Li10Ni27Sn3O40 in P1
functional: r2SCAN+U
ρ_calc: 5.99 g/cm³
formation energy ΔEcp relative to the most competing phases: 16 meV atom⁻¹

HfZr4Sb4 in Cmcm
functional: r2SCAN+rVV10
E_f: -0.7 eV per atom

Li4NdTe3 in R-3m
functional: r2SCAN
ρ_calc: 4.54 g/cm³
formation energy ΔEcp relative to the most competing phases: 6 meV atom⁻¹
Fermi-level density of states: 0.14 per eV per atom

Sr2Cr(BO3)2 in C2/m
functional: r2SCAN+rVV10
bulk modulus K: 87 GPa

Be2Al2O5 in Cmc21
functional: r2SCAN
atomic volume: 9 Å^3/atom

Cu2AlBS4 in Pmn21
functional: PBE
atomic volume: 16 Å^3/atom

CoAlCrS4 in Imma
functional: r2SCAN
net spin moment: 0.0 μ_B/atom

half-Heusler HfPtPb in F-43m
functional: r2SCAN
elastic shear modulus: 60 GPa
elastic modulus (E): 156 GPa